compound; space group; case; theory; density of electronic states g(E) within roughly 0.4 eV on either side of the Fermi level [states/eV per atom]
Hf₅In₃; P6₃/mcm, No. 193; Ta dopant on a Hf site (8-fold site), 1 of 20 replaced; hybrid DFT (HSE06); 0.576